When a rearranged form of bare β-Si3N4(0001), after adsorbing 4.0 H per nm² (1.50 nm² cell) is calculated with r2SCAN+rVV10 (remark: from a provisional projection), the mean H-N ICOHP (added H bonded to 1 N) is -8.66 eV and the mean H-N bond order ICOBI (added H bonded to 1 N) is 0.86.
We ran LAK on r2SCAN geometries on an O atom (bonded to 2 In and 2 Ga; to 2 In and 1 Ga without the defect; 2.70 Å from the defect) at interstitial H (charge -1; as a hydroxyl; nearest metals Ga at 2.4 Å, Ga at 2.6 Å, In at 2.7 Å, Ga at 2.9 Å and In at 2.9 Å) in amorphous In-Ga-O with In:Ga = 1:2 (remark: such values missed their lab check; a learned potential made the glass; metals trap two of the electrons, and in HSE06 such forms are almost never as stable as charge +1; includes a lasting rearrangement of the glass) and found that its quadrupole coupling C_Q of ¹⁷O is -4.19 MHz.
We ran DD-PBE0 on HSE06 geometries on Ta_Ga in alpha-GaN (charge +1, spin 1/2, about Cs symmetry, nucleus: Ga with 4 N at 1.93 to 1.97 Å, 3.19 Å from the atom with the most spin) (remark: the isotropic part lacks core polarization) and found that its isotropic ⁶⁹Ga hyperfine coupling a is 184 MHz and its axial ⁶⁹Ga hyperfine coupling b (A∥ = a + 2b) is 4.53 MHz.
When S_O in tetragonal rutile SnO2 (net charge +1, spin state S = 1/2, defect symmetry ~C2v) is calculated with hybrid DFT (HSE06) (remark: this charge is never the stable one), the net spin on all the O atoms is 0.24 electrons, the net spin on all the S atoms is 0.78 electrons and the net spin on all the Sn atoms is -0.02 electrons.
We ran rev-vdW-DF2 on the reaction Ti(N(CH3)2)2Cl2* → Ti(CH3NCH2)(N(CH3)2)Cl2* + H* on Si-terminated C54-TiSi2(111) precovered with 5.1 I per nm² (1.36 nm² of surface per periodic cell) and found that its C-H distance in the transition state (breaking bond) is 1.91 Å, its magnitude of the transition state's imaginary frequency (rigid slab) is 71 cm-1, its net Bader charge on the adsorbate in the transition state is -0.09 e and its zero-point correction to the forward barrier is -0.13 eV.
We ran r2SCAN+rVV10//rev-vdW-DF2 on the reaction Al(CH3CH(CH2)CH3)Cl* → AlCl* + CH3CH(CH2)CH3* on Al/Cu-terminated θ-CuAl2(101) (remark: the same calculation in rev-vdW-DF2 missed its lab check) and found that its activation barrier from the adsorbed reactant is 0.54 eV.
We ran DFT (PBEsol) on the Σ3 (111)[1-10] symmetric tilt grain boundary in L12 Al3Sc (loaded normal to the GB at 0 K, lateral dimensions fixed, 40-site bicrystal, minimum width 5.8 Å, GB spacing 12 Å, 450 eV cutoff, strain relative to the clean bicrystal length, tension positive) (remark: not fully relaxed) and found that its normal stress (at 21% strain) is 9.3 GPa.
We ran r2SCAN with HSE06 band edges on Ca_Ti in cubic SrTiO3 [Pm-3m, cubic] (remark: the host's gap is unsure; the carriers probably lie mostly on the host's atoms) and found that its transition level above valence band (0/-2) is 0.67 eV and its transition level below conduction band (0/-2) is 2.66 eV.
When CH2CCHC(ads) → CH2C(ads) + CHC(ads) on Ni2Al3(10-11) with Al termination is calculated with RPBE//rev-vdW-DF2, the activation barrier from the adsorbed reactant is 1.78 eV.
We ran r2SCAN+rVV10//rev-vdW-DF2 on the reaction Pt(PF3)* → Pt* + PF3* on Pt(111) (remark: this method puts whole depositions too far uphill) and found that its reaction energy (each species adsorbed separately) is 0.07 eV.
When the second transition state in the aqueous cleavage of the Ge-N bond of GeF3-NHGe(OH)3 (a cluster model of the oxidised surface of a nitride of Ge) by HF with H3O⁺ (3 further explicit waters, etchant at 1 mol/L, its parts already together, associative path; at this point: 3 H transfers) is calculated with B3LYP-D4/C-PCM, the Ge-N distance (bond to the leaving group) is 1.871 Å and the magnitude of the imaginary frequency is 459 cm-1.
We ran r2SCAN+rVV10 on Pd cluster with 5 atoms on a free-standing MoS2 single layer containing V_S at one in 16 top S sites (most stable 3D or vertical isomer) and found that its shortest Pd-Pd distance within the cluster is 2.56 Å, its shortest distance to a surface S atom is 2.32 Å, its net Bader charge on the cluster is 0.08 e, its net Hirshfeld spin moment on the cluster is 1.9 μB and its adhesion energy against the free cluster frozen in this shape (positive if bound) is 6.60 eV.
We ran DFT (r2SCAN) on an O atom (bonded to 4 In at 2.11 to 2.44 Å) in amorphous In-Zn-O with In:Zn = 5:1 (quenched sample no. 4, free of defects) (remark: such values missed their lab check; a learned potential made the glass) and found that its quadrupole coupling C_Q of ¹⁷O is 2.09 MHz and its field-gradient asymmetry η is 0.36.
We ran DFT (r2SCAN) on O on P's site in InAlP2 [P-4m2] and found that its distance from the O atom to its nearest neighbour, Al (charge +1) is 1.86 Å, its displacement of the O atom from the lattice site (charge +1) is 0.32 Å, its distance from the O atom to its nearest neighbour, Al (charge -1) is 1.76 Å and its displacement of the O atom from the lattice site (charge -1) is 0.94 Å.
We ran DD-PBE0 on HSE06 geometries on Hg on Mg's site in MgO [Fm-3m] (charge -1, spin 1/2, about Oh symmetry, nucleus: Mg with 6 O at 2.10 to 2.11 Å, 5.15 Å from the atom with the most spin, mean of 24 alike) and found that its quadrupole coupling eQVzz/h of ²⁵Mg is 0.46 MHz and its net spin on the atom (in its Voronoi cell) is 0.000 electrons.
We ran hybrid DFT (HSE06) on the Al_Hf-Al_Hf complex in monoclinic HfO2 (charge -1, spin 1/2, about C1 symmetry, nucleus: Al with 4 O at 1.84 to 1.88 Å, part of the defect, 2.62 Å from the atom with the most spin) (remark: this charge is never the stable one; the isotropic part lacks core polarization) and found that its principal ²⁷Al hyperfine value (smallest in size) is -12.2 MHz, its principal ²⁷Al hyperfine value (middle in size) is -13.0 MHz and its principal ²⁷Al hyperfine value (largest in size) is -13.4 MHz.
We ran RPBE//rev-vdW-DF2 on the reaction HCl* → Cl* + H* on Si-terminated NbSi2(10-12) precovered with 13.7 O per nm² (1.53 nm² of surface per periodic cell) (remark: the surface itself rearranges; the layer rearranges into a lower form than its reference; an adsorbed state may be short-lived; only a state on top of the layer, and a chemisorbed one may have been missed; the layer has a lower arrangement that the search missed; counts from the reactant's rearranged layer; the top may be too high, as its layer is in a higher form than the reactant's; may include a further rebuilding of the surface; a lower path, on which other bonds change too, may exist; no saddle, as the path falls straight to the products) and found that its energy of the proposed path's top above the adsorbed reactant is 0.19 eV.
We ran DFT (r2SCAN) on ZnTe (space group F-43m) doped with 5.6×10²⁰ cm⁻³ Ga occupying 3.12% of the Zn sublattice (periodic impurity array (q = 0), undoped r2SCAN+rVV10 latt. params., w/o SOC) (remark: not checked against measurements; its carriers are neither clearly free nor bound) and found that its magnetic moment per dopant is 0.95 μB, its magnetic moment on Ga is 0.24 μB and its magnetic moment on Ga's neighbors is 0.38 μB.
When the etch step (*Ge)SiCl3 + *Ge-Cl → *Ge + *Ge + SiCl4(g) (SiCl4 leaving, with a neighbour's Cl; once the site has reacted with 2 Cl2) on (2×1)-reconstructed Si0.5Ge0.5(100) surface with each dimer atom terminated by one chlorine atom (at the Si that starts bonded to Cl at 2.07, Cl at 2.07, Cl at 2.08, Cl at 2.68 and Ge at 2.55 Å, whose 2.55 Å bond breaks, 1.22 nm² cell) is calculated with r2SCAN+rVV10 (remark: includes the strain of a crowded layer; one random arrangement of the alloy), the Si-Cl distance at the transition state (a bond that the reaction forms) is 2.27 Å, the Ge-Cl distance at the transition state (a bond that the reaction breaks) is 2.48 Å and the Si-Ge distance at the transition state (a bond that the reaction breaks) is 3.19 Å.
When an MFM capacitor at V = 0 (film: Pca21 Hf0.5Zr0.5O2 (001), both electrodes: TiB2 (0001) with B termination) (idealized single-domain stack with sharp interfaces, ordered alloy film of 8 cation planes, its in-plane lattice imposed on TiB2 (AlB2 prototype), polarization taken as the change from cubic fluorite) is calculated with LDA on r2SCAN+rVV10 geometries (remark: the same calculation in HSE06 missed its lab check), the electron barrier (interface that the polarization points toward) is 2.64 eV and the hole barrier (interface that the polarization points toward) is 1.41 eV.
We ran r2SCAN ΔSCF on HSE06 geometries on a Si atom (bonded to 3 N at 1.76 to 1.78 Å; 1.8 Å from the defect's centre; 6.5 Å into the amorphous Si3N4 from the interface) at an N vacancy (charge -3; 6.2 Å into the amorphous Si3N4 from the interface) in a stack of SiO2/Si3N4 stack (remark: atoms' shifts narrowly missed their lab check; one small model of the interface; not converged with the cell's size; the frozen core made Si's shifts 12% too large in test molecules) and found that its core-level Si 2p binding-energy shift (relative to the mean line inside the amorphous Si3N4 without the defect) is -2.79 eV.
When NH2NH* → NH2N* + H* on Rh(100) is calculated with harmonic transition-state theory on RPBE//rev-vdW-DF2, the log10 of the forward rate constant in s⁻¹ (200 °C) is 6.2, the log10 of the forward rate constant in s⁻¹ (300 °C) is 7.7, the log10 of the forward rate constant in s⁻¹ (400 °C) is 8.7 and the log10 of the backward rate constant in s⁻¹ (300 °C, per site at unit coverages) is 4.2.
We ran r2SCAN molecular dynamics on one impact of a neutral 25 eV Ne atom on pristine copper (111) surface (incidence ⊥ surface, two top-layer Cu atoms 0.71 and 1.90 Å off the incident axis, slab T = 0 K, depth from the top host atom (+ below, − above)) (remark: the pseudopotentials make the closest collision's repulsion too low; one trajectory, not a mean) and found that its kinetic energy of the slab (at 0.8 fs) is 0.00 eV, its kinetic energy of the slab (at 5 fs) is 0.00 eV, its kinetic energy of the slab (at 9.3 fs) is 0.00 eV, its kinetic energy of the slab (at 13.6 fs) is 0.02 eV, its kinetic energy of the slab (at 18.7 fs) is 2.14 eV and its kinetic energy of the slab (at 19.9 fs) is 3.69 eV.
When monoclinic (P21/c) HfO2 with Y on 12.5% of the cation sites and compensating vacancies on 3.12% of the O sites, with the dopants filling adjacent cation planes in turn, normal to the polar phase's b axis (stress-free, Hf28Y4O62 cell) is calculated with DFT (PBEsol) (remark: not checked against measurements), the energy relative to the polar Pca21 phase is -27.8 meV per formula unit.
We ran LAK on r2SCAN geometries on an O atom (bonded to 1 Ga and 3 Zn; 3.48 Å from the defect) at interstitial H (charge -1; as H on metal; nearest metals Zn at 1.6 Å, Zn at 2.0 Å, Zn at 3.2 Å, Ga at 3.2 Å and Zn at 3.5 Å) in amorphous Ga-Zn-O with Ga:Zn = 1:1 (remark: such values missed their lab check; a learned potential made the glass; usually not the lowest form at this charge) and found that its quadrupole coupling C_Q of ¹⁷O is -2.26 MHz.
When an O atom (neighbours Ga at 1.77 Å (which has 4 O), Ga at 1.82 Å (3 O); 2.96 Å from the defect) at an O vacancy (charge 0; the missing O was bonded to 3 Ga; nearest metals Ga at 1.5 Å, Ga at 1.5 Å, Ga at 3.4 Å, Ga at 3.7 Å and Ga at 3.7 Å) in amorphous In-Ga-O with In:Ga = 1:5 is calculated with LAK ΔSCF on r2SCAN geometries (remark: not checked against measurements; a learned potential made the glass; includes a lasting rearrangement of the glass), the core-level O 1s binding-energy shift (relative to its element's mean in the defect-free film) is -1.39 eV.
We ran DFT (r2SCAN) on an O atom (bonded to 1 In, 1 Ga and 2 Zn; 2.51 Å from the defect) at an O vacancy with one H 2.9 Å away (charge -1; as H on metal; the missing O was bonded to 2 Ga and 1 Zn; the metals nearest to the vacant site are In at 2.1 Å, In at 2.1 Å, Zn at 2.2 Å, Zn at 3.3 Å and Ga at 3.4 Å) in amorphous In-Ga-Zn oxide (In:Ga:Zn = 2:1:2) (remark: such values missed their lab check; a learned potential made the glass; it may ionize in a larger cell; metals trap two of the electrons, and in HSE06 such forms are almost never as stable as charge +1; includes a lasting rearrangement of the glass) and found that its quadrupole coupling C_Q of ¹⁷O is 4.17 MHz and its field-gradient asymmetry η is 0.60.
When the etch step (*Si)SiCl3 → *SiCl + SiCl2(g) (SiCl2 leaving; once the site has reacted with 2 HCl) on Si(110) with a monolayer of H (one on each outermost Si atom) (computational cell spanning 1.25 nm² in the surface plane) is calculated with RPBE//r2SCAN+rVV10 (remark: r2SCAN+rVV10 missed its lab check on barriers; a higher saddle may lie on the way; a lower path may exist; other bonds change too), the activation barrier is 0.98 eV.
We ran PBEsol on rescaled r2SCAN geometries on an extra C atom in amorphous Ti35Si22N43 (in one cell, at the highest saddle of the easiest endless path, with nearby atoms Si 1.77, Ti 1.94, Ti 1.98 Å away, without zero-point energy) (remark: not checked against measurements; for H in metallic glasses such barriers are mostly above the measured ones; a learned potential made the glass) and found that its activation energy of permeation (per atom, from diamond) is 3.11 eV.
We ran HISS on a near-interface Ga dangling bond backed by three N, SiO2 on the polar faces of GaN (0.7 Å into the GaN from interface 1, the Ga face, (0001), of GaN against SiO2, total charge 0, reaction: among the atoms of Ga-H + NH3, a step that breaks Ga-H and N-H and forms Ga-N and H-H) (remark: one path at one site in one model; not checked against measurements) and found that its reaction energy (final less initial state) is 1.37 eV.
When As_Ga in zinc-blende GaP [F-43m, cubic] (charge +2, atom: P with 1 As at 2.35 Å and 3 Ga at 2.42 Å, 2.4 Å from the defect) is calculated with PBEsol ΔSCF on r2SCAN geometries (remark: such values missed their lab check, which had only other elements; metastable, as the same atoms form a lower defect; one k-point can split like atoms by about 0.3 eV; less sure, as charge may have moved towards the hole), the core-level P 2p binding-energy shift (relative to the perfect crystal) is 1.23 eV.
We ran LAK on r2SCAN geometries on N-site-doped GaN (P63mc, [Bi]/([Bi]+[N]) = 6.25%, N_Bi = 2.7×10²¹ cm⁻³) (periodically doped with neutral impurities, r2SCAN cell parameters from before doping, excluding SOC) (remark: the same calculation in HSE06 missed its lab check; other states lie between the host-like edges; the doped cell is a semimetal) and found that its theoretical change in the band gap on doping (between the host-like band edges) is 0.048 eV.